DFT results

When H_i in β-Si3N4 (direction-averaged, defect charge -1, carrier-phonon scattering not included) is calculated with HSE06 (partly with r²SCAN force constants) + T-matrix and Boltzmann transport (remark: the same calculation in r2SCAN missed its lab check on dopants that give free carriers; the defect's scattering is probably a little low; this method makes the pure crystal's conductivity far too high), the κ_lat(300 K) at a defect concentration of 1×10¹⁷ cm⁻³ is 204 W/m-K, the phononic thermal conductivity at 300 K with 1 × 10¹⁸ defects per cubic centimeter is 203 W/m-K, the κ_lat(300 K) at a defect concentration of 1×10¹⁹ cm⁻³ is 193 W/m-K, the 300 K lattice thermal conductivity at a defect density of 1E20 cm-3 is 140 W/m-K and the κ_ph (T = 300 K, n_def = 1 × 10²¹ cm⁻³) is 63.7 W/m-K. When a Ga atom (bonded to 5 O; to 4 O without the defect; 2.56 Å from the defect) at an O vacancy (charge 0; the missing O was bonded to 2 Ga and 1 Zn; nearest metals Zn at 1.5 Å, Ga at 1.5 Å, Ga at 2.6 Å, In at 3.3 Å and In at 3.8 Å) in InGaZnO4 (amorphous, low density, 5.24 g/cm³) is calculated with LAK on r²SCAN geometries (remark: such values missed their lab check; a learned potential made the glass; includes a lasting rearrangement of the glass), the ⁷¹Ga quadrupole coupling constant (C_Q) is 18.8 MHz. When Ge–Ge scission by F⁻ in aqueous media (germanium modeled as the GeH(GeH3)F–GeH3 cluster) (plus 3 explicit H2O, etchant conc. 1 M, proceeding associatively) is calculated with LC-ωPBE-D3(BJ)/SMD//B3LYP-D4 (remark: this method missed its lab check), the ΔG(separated reactants → reactant complex) at 25 °C is 40.6 kJ mol⁻¹, the relative free energy ΔG of the adduct IM1 at 25 °C (separated reactants taken as zero) is 28.0 kJ mol⁻¹, the relative Gibbs energy of the third transition state (hydrogen transfer, 25 °C, separated reactants = 0) is 142.4 kJ mol⁻¹ and the Gibbs free energy of the product complex relative to the separated reactants at 25 °C is 21.8 kJ mol⁻¹. We ran r²SCAN+rVV10 on the removal of one surface atom as SiH2(g) on Si0.5Ge0.5(100)(2×1) with one H on each dimer atom and 1.6 HCl per nm² adsorbed onto it (cell area 1.23 nm²) (remark: not checked against measurements; a rebuilt layer, which a real surface needn't reach; an upper bound; one random arrangement of the alloy) and found that its lowest removal energy found among the sites, with any ligands supplied by the surface is 4.60 eV. When Hf(OEt)4 adsorbed on bare TiN(100) (adsorbed without dissociation, 0.56/nm²) is calculated with r²SCAN+rVV10, the minimum O-Ti distance between adsorbate O and surface Ti is 2.19 Å, the minimum Hf-N distance between adsorbate Hf and surface N is 1.98 Å, the maximum change in Hf–O bond length upon adsorption is 0.154 Å and the maximum change in C–O bond length upon adsorption is 0.015 Å. When the reaction [C6H13S]* + Hf(NMe2)4 → NMe2* + [C6H13S]Hf(NMe2)3 (Hf(NMe2)4 = tetrakis(dimethylamido)hafnium) at a full inhibitor layer of hexanethiol (bound by HexSH → C6H13S* + ½ H2; 6.1 per nm²), less one molecule per cell, on clean (110) surface of tungsten (supercell area of 1.48 nm²) is calculated with rev-vdW-DF2//r²SCAN+rVV10 (remark: not checked against measurements; from a constrained structure, not a true saddle; the reference layer relaxed to a lower form), the apparent barrier (transition state vs. separated reactants) is 6.34 eV and the activation barrier from the adsorbed state is 7.02 eV. When Cu on Ti's site in anatase TiO2 in I41/amd (in its lowest form at each charge) is calculated with r2SCAN (remark: not checked against measurements), the Ω_rel for q = -1 with E_F at the valence-band maximum is -1.1 Å3 and the relaxation volume (charge state -1, electron reservoir at the CBM) is -0.5 Å3. When scission of surface-bound Ir(CH2CCH2)(CO)3 into surface-bound Ir(CO)3 and CH2CCH2 on Ir(211) is calculated with r²SCAN+rVV10//rev-vdW-DF2 (remark: the same calculation in rev-vdW-DF2 missed its lab check), the activation energy from the adsorbed reactant is 0.39 eV. When Si–O bond cleavage in Si(OH)3-OZr(OH)3 (zirconium silicate cluster model) by HF with H3O⁺ in aqueous solution (3 additional explicit water molecules, 1 M preassociated etchant, associative pathway) is calculated with LC-ωPBE-D3(BJ)/SMD//B3LYP-D4 (remark: this method missed its lab check; includes the metal's uptake of water; the metal may hold too few waters; forms with a further bridge, which can be much lower, were left out), the ΔG(separated reactants → reactant complex) at 25 °C is -77.7 kJ mol⁻¹, the ΔG_TS1 relative to the sum of the isolated reactants (Si–F bond making, T = 25 °C) is -35.0 kJ mol⁻¹, the relative free energy ΔG of the adduct IM1 at 25 °C (separated reactants taken as zero) is -46.9 kJ mol⁻¹, the G(TS2, 3 H transfers) − G(separated reactants) at 25 °C is -29.5 kJ mol⁻¹, the Gibbs energy ΔG of the 2nd intermediate (addition complex) relative to the infinitely separated reactants at 25 °C is -58.9 kJ mol⁻¹ and the ΔG‡ for Si-O bond cleavage via TS3 measured from the separated reactants at 25 °C is -32.4 kJ mol⁻¹. When off-center Cl on Lu's site in LuSi in Cmcm is calculated with PBEsol + defect scattering theory (remark: not checked against measurements), the average residual resistivity per at.% over crystal directions, dilute limit is 50.0 μΩ cm per at.%. We ran HSE06 on r²SCAN+rVV10 geometries on a free-standing (0001) film of 8 cation layers cut from layered hexagonal (P63/mmc) AlN (indexed on a 3.3 × 3.3 × 4.1 Å cell, bare) (remark: this method missed its lab check; the k-mesh can miss a band edge) and found that its ionization energy from the bulk VBM averaged over both surfaces is 5.46 eV. We ran harmonic transition-state theory on RPBE//rev-vdW-DF2 on the elementary step *AlH(N(CH3)3) → *AlH + *N(CH3)3 on the (111) surface of platinum and found that its log10 of the reverse rate constant in s⁻¹ at 300 °C, per site at unit coverages is 11.4. When P on Si's site at the triple Shockley stacking fault (5,3) on (0001) in SiC in P63mc (4H polytype, Zhdanov numbers counted towards the Si face, charge +1, relative to its cubic site in the bulk on the polar fault's lower-energy side) is calculated with r²SCAN (VASP) (remark: not checked against measurements; uncertain by about 0.01 eV from the potential step across the fault), the relative defect energy ΔE at a cubic (k) site 0.9 Å from the fault mid-plane towards the anion-polar face is 0.164 eV, the E_seg (hexagonal stacking, 1.6 Å from the fault midplane toward the cation face) is 0.236 eV, the relative defect energy ΔE at a cubic (k) site 3.5 Å from the fault mid-plane towards the anion-polar face is 0.097 eV, the segregation energy in a cubic-stacked layer 4.1 Å from the fault centre towards the cation face is 0.187 eV and the E_seg (hexagonal stacking, 14.2 Å from the fault midplane toward the cation face) is 0.298 eV. We ran binary-encounter-Bethe (BEB) theory on Hartree-Fock orbitals with an ωB97M-V threshold on gaseous FeMe (name: methyliron) (remark: not checked against measurements; Hartree-Fock's electronic state may differ from DFT's) and found that its total electron-impact ionization cross section at 50 eV is 6.74 Å², its total electron-impact ionization cross section at 70 eV is 6.88 Å², its total electron-impact ionization cross section at 100 eV is 6.60 Å², its total electron-impact ionization cross section at 200 eV is 5.30 Å², its total electron-impact ionization cross section at 500 eV is 3.25 Å² and its total electron-impact ionization cross section at 1000 eV is 2.03 Å². We ran r2SCAN on a Ga atom (bonded to 4 O; 2.46 Å from the defect) at an O vacancy holding two H (charge +2; as one H on metal and a hydroxyl; the missing O was bonded to 3 In and 1 Zn; nearest metals Zn at 1.9 Å, In at 2.0 Å, In at 2.3 Å, In at 2.9 Å and Zn at 3.7 Å) in amorphous InGaZnO_x (In/Ga/Zn molar ratio 1/1/2) (remark: such values missed their lab check; a learned potential made the glass; the sign means little, as η is near 1) and found that its ⁷¹Ga quadrupole coupling constant (C_Q) is -15.0 MHz and its η (EFG) is 0.93. We ran r²SCAN-D4//ωB97X-D3(BJ) on the gas-phase dissociative ionization e⁻ + CuH(acac) → Cu(acac) + H⁺ + 2 e⁻ (acac: acetylacetonato) (remark: not checked against measurements) and found that its reaction threshold energy from thermochemistry at 0 K is 15.86 eV. We ran RPBE ΔSCF on r²SCAN+rVV10 geometries on a surface Rh atom (bonded to 9 Rh, and to S of the adsorbate; 0.1 Å above the adsorbate-free surface's top heavy atom; one of 2 alike) beside intact adsorbed SO2 on pristine rhodium (111) substrate (θ = 1.01 nm⁻²) and found that its Rh 3d5/2 core-level binding energy (CLBE, Fermi-level reference, aligned to one measured peak) is 307.05 eV and its binding energy offset of the rhodium 3d5/2 photoemission peak from the substrate's own peak is -0.17 eV. We ran HSE06 on near-interface oxygen vacancy in a-La2O3/a-SiO2 (0.3 Å into the amorphous SiO2 from interface 1, total charge +1, reaction: H in the O vacancy → the vacancy + H on a nearby anion) (remark: one path at one site in one model; not checked against measurements) and found that its energy barrier from the initial state to the transition state is 1.89 eV, its reverse reaction barrier is 0.15 eV and its reaction energy (negative = exothermic) is 1.74 eV. In the lab, GaN (P63mc) shows a defect level above the valence band of 0.5 eV (for Ca, acceptor, -/0, Ga site, photoluminescence). When Ca_Ga in wurtzite GaN in P63mc (spin magnetic moments of 1 and 0 μB in charge states 0 and -1, respectively) is calculated with DD-r²SCAN, the acceptor ionization energy (−1/0) is 0.77 eV and the E_c − ε(−1/0) is 2.92 eV. We ran a collision-limit estimate on ωB97M(2)//PBE0-D3(BJ) on the gas-phase reaction SnH3Me → SnH2Me + H (remark: not checked against measurements) and found that its log10(k∞,max/s⁻¹) at 200 °C is -18.2, its log10(k∞,max/s⁻¹) at 300 °C is -12.0 and its log10(k∞,max/s⁻¹) at 400 °C is -7.7. When gaseous BH2 (name: boron dihydride) is calculated with ωB97X-D3(BJ), the net Hirshfeld charge on the B atom is 0.10 e, the per-atom H Hirshfeld charge is -0.05 e, the Hirshfeld spin density on B is 0.87 and the Hirshfeld ρ_s per H atom is 0.07. When the gas-phase reaction Ru(OH)4⁻ → Ru(OH)3 + OH⁻ is calculated with ωB97M-V//ωB97X-D3(BJ) (remark: not checked against measurements), the fragmentation energy at 0 K is 3.67 eV. We ran BEEF-vdW on rev-vdW-DF2 geometries on an ordered monolayer of the thiol C2H6S (R-SH → RS* + ½ H2, R = ethyl) on pristine (111) facet of Cu (remark: this kind of calculation missed its lab check; without the metal adatoms that real thiolates bind) and found that its energetically most favorable coverage on a per-molecule basis (out of 3.64, 4.55 and 5.21) is 4.55 molecules/nm². We ran optB88-vdW//rev-vdW-DF2 on MoCl2(ads) on the mixed Mo–Si termination of tetragonal MoSi2(110) (remark: the same calculation in rev-vdW-DF2 missed its lab check) and found that its E_f [reference phases: Mo(s), HCl(g), H2(g)] is -2.44 eV. We ran r2SCAN on a Si dangling bond (backed by two Si and one O) near the interface of HfO2/SiO2 on Si(001) (0.5 Å into the Si from interface 4, the lower (001) face of Si against SiO2) (remark: one site in one model; shallow levels aren't counted) and found that its stable charge state throughout the Si band gap is 0.00 e. When Al on Si's site in HfSiO4 in I41/amd (charge 0, spin 1/2, about Cs symmetry, nucleus: O with 1 Al at 1.82 Å and 2 Hf at 2.20 to 2.35 Å, with the most spin) is calculated with HSE06 (remark: a lower, rearranged state exists), the smallest-magnitude principal value of the ¹⁷O hyperfine tensor is 76.7 MHz, the ¹⁷O HFC principal value A_ii (second largest in magnitude) is 78.6 MHz, the largest-magnitude principal value of the ¹⁷O hyperfine tensor is -298 MHz and the core spin-polarisation contribution to A_iso(¹⁷O) is 105 MHz. When the reaction CuCl(NH3)(g) → CuCl(g) + NH3(g) is calculated with CCSD(T)//ωB97X-D3(BJ) (remark: not checked against measurements), the bond dissociation energy at 0 K is 1.92 eV. When the reaction [C6H17N2Si]* + RuCp2 → C5H5* + [C6H17N2Si]Ru(C5H5)* (RuCp2 = bis(cyclopentadienyl)ruthenium) at a full inhibitor layer of bis(dimethylamino)dimethylsilane (bound by SiMe2(NMe2)2 → SiC6H17N2* + ½ H2; 1.9 per nm²), less one molecule per cell, on bare Ru(0001) (1.57 nm² cell, gas at 10 Pa) is calculated with transition-state theory on r²SCAN+rVV10 (remark: not checked against measurements; from a constrained structure, not a true saddle; with estimated vibrations), the log10 of the first-order pre-exponential factor for reaction of the adsorbed species in s⁻¹ at 250 °C is 11.9 and the base-10 logarithm of the unimolecular rate constant from the adsorbed state in s⁻¹ at 250 °C is -1.3. We ran LAK on r²SCAN geometries on an O atom (bonded to 2 In and 2 Zn; 3.26 Å from the defect) at an O vacancy holding one H (charge -1; as H on metal; the missing O was bonded to 3 In; nearest metals In at 2.1 Å, In at 2.1 Å, In at 2.2 Å, Ga at 3.3 Å and In at 3.3 Å) in amorphous InGaZnO_x (In/Ga/Zn molar ratio 2/1/2) (remark: such values missed their lab check; a learned potential made the glass; metals trap two of the electrons, and in HSE06 such forms are almost never as stable as charge +1) and found that its C_Q (e²qQ/h) of ¹⁷O is 3.24 MHz. When a top Zr atom (originally bonded to 6 F) carrying 1 acac (the surface has 1 F fewer) on (100)-oriented β-ZrF4 surface (cell area 1.54 nm²) is calculated with r²SCAN+rVV10, the QTAIM charge of the Zr atom is 2.85 e, the total ligand charge from Bader analysis is -0.49 e, the outward atomic displacement of Zr is 0.03 Å, the shortest bond length between the Zr atom and the surface is 2.07 Å and the number of surface bonds retained by the Zr atom is 5. When O interstitial in 3:1:1 (In:Ga:Zn) amorphous In-Ga-Zn oxide (site relaxing to a peroxide at q = 0, with O–Zn = 1.97 Å and O–Ga = 2.04 Å on one O, O–In = 2.09 and 2.19 Å on the other) is calculated with r2SCAN (remark: a learned potential made the glass; not checked against measurements, and a related check on crystals missed; the RPA puts such levels lower in energy; one site in one model), the E_c − ε(−2/0) is 0.29 eV. We ran ωB97M-V//r²SCAN+rVV10 on the reaction Al(Me2amd)2* + F* + H(Me2amd)(g) → Al(Me2amd)3* + HF(g) (Me2amd = N,N'-dimethylacetamidinate) at the added Al atom (originally bonded to 5 F) on α-AlF3(01-12) with one extra AlF3 formula unit (cell area 1.92 nm²) (remark: not checked against measurements; a state may be metastable) and found that its reaction energy for uptake of the ligand is 0.96 eV.